Simulation summary

HfNbCN (P3m1) by HSE → computed energy band gap 0.00 eV
tetragonal In<sub>2</sub>PtRhBa (P4/nmm), (100) surface plane, 9.3 Å thin film by SG4 → DOS within ~0.2 eV of E<sub>F</sub> 0.440 states/eV per atom
trigonal Y<sub>3</sub>AsS<sub>2</sub> (P-3m1) by GGA-PBEsol → lowest optical phonon frequency at Γ (imaginary shown as negative) 110.2 1/cm
tetragonal InCuAuPt (I-4m2), (100) surface plane, 4.0 Å thin film by r²SCAN → surface energy 1.10 J/m^2
tetragonal Al<sub>2</sub>CuPd (P4/mmm), neutral copper vacancy (VCu), 32-atom supercell by r²SCAN+rVV10 → DOS within ~0.4 eV of E<sub>F</sub> 0.205 states/eV per atom
tetragonal CuPd<sub>7</sub>As<sub>2</sub> (I4/mmm), (100) surface plane, 4.0 Å thin film by HSEsol (remark: doubtful: it includes the strain energy of another functional's geometry) → surface energy 1.26 J/m^2
monoclinic ordered Hf<sub>0.6</sub>Ti<sub>0.4</sub>SSe (Cm) by PET-MAD-S 1.6 (machine-learned potential) (remark: doubtful: it includes the strain energy of another functional's geometry) → formation enthalpy -1.56 eV/atom
Mn4AlC2As (P-6m2), Zn substituting for As, 1 in 4 by r²SCAN (remark: doubtful) → total spin moment per cell 39.03 μ_B
hexagonal AlAu<sub>2</sub>Zr (P6<sub>3</sub>/mmc), (10-10) surface plane, 3.8 Å thin film by PET-OMat-S (machine-learned potential) → surface energy 1.52 J/m^2
tetragonal InPt<sub>8</sub> (I4/mmm), (100) surface plane, 8.4 Å thin film by r²SCAN+SOC (remark: doubtful: it includes the strain energy of another functional's geometry) → surface energy 2.12 J/m^2
tetragonal PtRhScY (P4mm), (110) surface plane, 9.4 Å thin film by r²SCAN → surface energy 1.28 J/m^2
tetragonal Al<sub>4</sub>NiRh<sub>5</sub> (P4/mmm) by MACE-MPA-0 (machine-learned potential) → lowest optical phonon frequency at Γ (imaginary shown as negative) 73.94 1/cm
Ga4NAs2Sb (I-42m) by PET-OMat-S+D3(BJ) (machine-learned potential) (remark: without LO-TO splitting) → ω<sub>max</sub>(Γ) 523 1/cm
Pd5Au4Bi (P4/mmm), (110) surface, 7.1 Å film by HSE → computed energy band gap 0.00 eV
rhombohedral Sc<sub>4</sub>Ba<sub>3</sub>O<sub>9</sub> (R-3m) by r²SCAN → formation enthalpy -3.53 eV/atom
trigonal Pb<sub>3</sub>Mg<sub>3</sub>P<sub>2</sub>TeO<sub>14</sub> (P321), substitutional arsenic on the phosphorus site (AsP), 1 out of 4 by r²SCAN (remark: doubtful) → substitutional energy 4.06 eV
monoclinic In<sub>3</sub>Ag<sub>7</sub> (C2/m), (110) surface plane, 8.1 Å thin film by SevenNet-l3i5 (machine-learned potential) → surface energy 0.65 J/m^2
orthorhombic Zn<sub>2</sub>MgS<sub>3</sub> (Cmc2<sub>1</sub>), (100) surface plane, 11.6 Å thin film by LAK → E<sub>vac</sub> − E<sub>CBM</sub> 3.16 eV
VRu3, (111) film, about 9 Å thick, with Ni for the outermost Ru by GGA-PBEsol → DOS within ~0.2 eV of E<sub>F</sub> 1.190 states/eV per atom
tetragonal MoV<sub>8</sub> (I4/mmm) by GGA-PBEsol → average volume per atom 13.2 Å3/atom
orthorhombic ordered BaSe<sub>0.8</sub>Te<sub>0.2</sub> (Immm) by HSE → average volume per atom 37.9 Å3/atom
ScHf2Co4Si4 (C2/m), neutral Sc-on-Hf antisite, 33-atom cell by HSE12s → DOS within ~0.4 eV of E<sub>F</sub> 0.327 states/eV per atom
ZnRh<sub>5</sub>, thin film exposing the (101) face, thickness ≈ 10 Å, indexed as {331} in the underlying cubic cell, Pt substituted for the outermost Rh by GGA-PBEsol → DOS within ~0.2 eV of E<sub>F</sub> 1.249 states/eV per atom
hexagonal Ga<sub>2</sub>Tb (P6/mmm), (11-20) surface plane, 8.4 Å thin film by GGA-PBEsol → workfunction 4.25 eV